DFT results

DFT (PBEsol) predicts that Ba<sub>2</sub>BN<sub>2</sub>F (R-3m) has a density of 4.54 g/cm³ and an energy above competing phases of 78 meV/atom.

r2SCAN+rVV10 with HSE06 band edges predicts that Fm-3m CdF2(111) on R-3m RbHoS2(11-20) (remark: 4f levels left out) has a valence offset (film less substrate) of -4.03 eV and a conduction offset (film less substrate) of -1.96 eV.

r2SCAN+rVV10 with HSE06 band edges gives HfTe<sub>2</sub>/monolayer PtS<sub>2</sub> (remark: this method failed a lab check: a barrier's change between two contacts, against spectra) an electron barrier of 0.656 eV and a hole barrier of 1.99 eV.

a fit to the RPA's screening (on r2SCAN's bands) gives LuScO<sub>3</sub> (R3c) an inverse range of the screening of 1.47 Å⁻¹.

r2SCAN+rVV10 predicts that the pyrite-type CuS<sub>2</sub>(100)/cubic BeS(110) interface (remark: this method failed a lab check: work of separation) has a work of separation of 0.195 J/m².

r2SCAN+rVV10 gives the cubic ScSb(100)/cubic ZnS(100) interface, coincidence cell 2 (remark: this method failed a lab check: work of separation) a work of separation of 0.570 J/m².

r2SCAN+rVV10 gives Pt(001) on La<sub>2</sub>SiO<sub>5</sub>(100) a spacing of 2.20 Å.

r2SCAN+rVV10 gives the orthorhombic SrHfO<sub>3</sub>(010)/monoclinic AlNbO<sub>4</sub>(001) interface a work of separation of 1.45 J/m², a shortest distance across of 1.91 Å and an interface dipole of -1.02 eV.

r2SCAN+rVV10 predicts that the cubic SrO(100)/α-CdP<sub>2</sub>(100) interface has a work of separation of 0.764 J/m², a shortest distance across of 2.30 Å and an interface dipole of -1.90 eV.

r2SCAN+rVV10 gives Nb6AuIn (P4/mmm) (partner: Zn(0001), face: (1 1 0)) a work of adhesion to Zn(0001) by r2SCAN+rVV10 of 2.92 J/m², a wetting ratio with Zn(0001) by r2SCAN+rVV10 of 2.45 and an energy of the interface with Zn(0001) by r2SCAN+rVV10 of -0.09 J/m².

dielectric-dependent PBE0 gives 4H-SiC with an a-Si<sub>0.7</sub>Al<sub>0.3</sub>O<sub>1.85</sub> overlayer (remark: a learned potential made the glass) a calculated insulator gap of 8.94 eV.

r2SCAN+rVV10 gives the fcc Pt(100)/orthorhombic Zn<sub>2</sub>SnO<sub>4</sub>(001) [spinel (100)] interface (remark: this method failed a lab check: work of separation) a work of separation of 1.92 J/m².

r2SCAN+rVV10 predicts that Ba<sub>3</sub>LaN<sub>2</sub>Br (R3m) (remark: the magnetic order is undecided) has a largest atomic moment of 0.14 μB, a magnetisation of 0.02 T and a size of the spin polarisation at Fermi level of 33 %.

r2SCAN+rVV10 with HSE06 band edges predicts that the trigonal La<sub>2</sub>O<sub>3</sub>(0001)/hexagonal InGaO<sub>3</sub>(10-12) interface, coincidence cell 3 has a valence offset (film less substrate) of 0.880 eV and a conduction offset (film less substrate) of 2.86 eV.

r2SCAN+rVV10 predicts that the trigonal MgI<sub>2</sub>(0001)/cubic Rb<sub>2</sub>Se(111) interface has a work of separation of 0.139 J/m², a shortest distance across of 3.63 Å and an interface dipole of 0.289 eV.

r2SCAN+rVV10 with HSE06 band edges predicts that the cubic KBr(100)/tetragonal AgYTe<sub>2</sub>(001) interface, coincidence cell 2 has a valence offset (film less substrate) of -2.76 eV and a conduction offset (film less substrate) of 1.32 eV.